amorphous Al2O3 with 7.2 F per nm², O atom (bonded to O and Al of the surface) of adsorbed atomic O, coverage 0.90 per nm² by r²SCAN+rVV10 (remark: one small patch, and a learned potential made the glass; the surface is metastable, as it has a lower form; a bond of the surface opens) => bond distance r(O–O) to the surface 1.48 angstrom, length of the O-Al bond to the substrate 1.83 angstrom, vertical offset Δz from the highest non-H atom of the pre-adsorption surface -2.0 angstrom
bixbyite In2O3 in Ia-3, (Mo_{In}–O_{i}) defect complex, charge state +3, C1 symmetry by HSE06 at r²SCAN's lattice (remark: the defect has a further local mode, which wasn't calculated) => bond length r(O–O) in the defect center 1.416 angstrom
monoclinic HfO2, (O_{i}–O_{i}) defect complex, charge state -2, C1 symmetry by HSE06 at r²SCAN's lattice => bond length r(O–O) in the defect center 1.410 angstrom
beta-Ga2O3, O_{i}, q = +1, 3-coordinate O site, point group C1 by DFT (r2SCAN) => bond length r(O–O) in the defect center 1.335 angstrom, total spin moment m_spin 1 μ_B
Ru(0001), with a quarter layer of O in hcp hollows (2×2), O atom (in O2; bonded to O, and to 2 Ru of the surface) of reacted O3 (split into O (on Ru) and O2 (on Ru)), coverage 0.99 per nm² by r²SCAN+rVV10 (remark: other products may be lower) => bond length d(O-O) 1.43 angstrom, minimum O–Ru bond distance to the substrate 2.09 angstrom, length of the longest bond from oxygen to surface ruthenium 2.10 angstrom, vertical offset Δz from the highest non-H atom of the pre-adsorption surface 0.5 angstrom
alpha-quartz SiO2, (O_{i}–O_{i}) defect complex, charge state -2, C1 symmetry by HSE06 at r²SCAN's lattice (remark: further local modes may be missing) => bond length r(O–O) in the defect center 1.442 angstrom
bare RuAl(110), O atom (bonded to O, and to Ru of the surface; one of 2 alike) of intact adsorbed O2, coverage 1.00 per nm² by r²SCAN+rVV10 (remark: at best metastable, as a reacted form is lower) => bond length d(O-O) 1.38 angstrom, length of the O-Ru bond to the substrate 1.93 angstrom, vertical offset Δz from the highest non-H atom of the pre-adsorption surface 1.9 angstrom
rutile SnO2, O_{i}, q = +1, C1 with pseudo-C2 symmetry by DFT (r2SCAN) => bond length r(O–O) in the defect center 1.335 angstrom, total spin moment m_spin 1 μ_B
InGaZnO4 in P2/m, Al on Ga's site next to interstitial O, Ga and Zn ordered in rows, charge 0, Cs symmetry by HSE06 at r²SCAN's lattice => bond length r(O–O) in the defect center 1.419 angstrom, interatomic distance d_Al–O from the defect Al, averaged over 5 adjacent O atoms 1.847 angstrom
monoclinic ZrO2, (Ti_{Zr}–O_{i}) defect complex, charge state 0, C1 symmetry by RPBE at r²SCAN's lattice (remark: the structure may be metastable in r2SCAN) => bond length r(O–O) in the defect center 1.482 angstrom
bare (001) surface of C54-TiSi2, O atom (bonded to O, and to Ti of the surface) of intact adsorbed O2, coverage = 0.64/nm2 by r²SCAN+rVV10 (remark: the thin slab distorts; the surface is metastable, as it has a lower form; at best metastable, as a reacted form is lower) => bond length d(O-O) 1.45 angstrom, length of the O-Ti bond to the substrate 1.89 angstrom, vertical offset Δz from the highest non-H atom of the pre-adsorption surface 1.6 angstrom
a-Si3N4 surface at coverages of 4.3 nm⁻² for NH2 and 4.3 nm⁻² for NH, O atom (bonded to O, and to N of the surface) of intact adsorbed O3, coverage = 0.86/nm2 by r²SCAN+rVV10 (remark: one small patch, and a learned potential made the glass; the surface is metastable, as it has a lower form; at best metastable, as a reacted form is lower) => bond length d(O-O) 1.53 angstrom, length of the O-N bond to the substrate 1.43 angstrom, vertical offset Δz from the highest non-H atom of the pre-adsorption surface -0.2 angstrom
wurtzite ZnO, O_{i}, charge state +1, C1 symmetry by HSE06 at r²SCAN's lattice => bond length r(O–O) in the defect center 1.309 angstrom